Compound, Symmetry, Theory, Result
Cl₂CoF₄K₂, C2/m, r2SCAN+U, largest spin moment within a sphere 1.05 μB
O₇SrV₃, Pnma, r2SCAN+U, largest spin moment within a sphere 0.71 μB; mean spin splitting in the top 1 eV of filled states 0.000 eV; mean spin splitting in the bottom 1 eV of empty states 0.002 eV; best other order less best altermagnet 0.0 meV per magnetic atom